First-principles data

We ran DFT-r2SCAN on an added Os atom in nickel monosilicide in Pnma, #62 (in a Ni site, the original Ni pushed off it) and found that its Os Bader charge is -1.64 e, its Os magnetic moment is 0 μB, its relaxation volume is 19.2 Å³, its minimum Os-Si distance is 2.32 Å and its minimum Os-Ni distance is 2.61 Å. When $\mathrm{Os_{i}}$ migration in molybdenum mononitride in Pnma, #62 (a > c > b) is calculated with DFT-r2SCAN, the QTAIM (Bader) net atomic charge of Os at the saddle point is -0.04 e, the transition-state osmium magnetic moment is 0 μB, the relaxation volume at the saddle point is 24.8 Å³, the minimum Os-N distance at the transition state is 1.83 Å and the minimum Os-Mo distance at the transition state is 2.24 Å.